Computed values

We ran rev-vdW-DF2 on thallium bismuth ditelluride (space group #166) and found that its volume is 35 A^3/atom.
When BeIF (space group P21/c) is calculated with HSE06+D3, the theoretical minimum direct energy gap is 6.09 eV and the mass density is 3.86 g/cm3.